Calculated properties

Formula, Space group, Case, Theory, Lowest optical phonon frequency at Γ (imaginary shown as negative) [cm^-1]
TaW, Cmmm, -, GGA-PBE, 135.9
CaF2, Fm-3m, "+2% biaxial strain in the (001) plane, other dimensions held", GGA-PBEsol, 226.5
tetragonal tantalum diarsenide, I4/mmm, -, GGA-PBE, 155.5
hexagonal ordered Ge₀.₇₅Si₀.₂₅, P6̄m2, "uniaxially strained by +2% along [0001], zero transverse strain", PET-OMAD-S (machine-learned potential), 52.60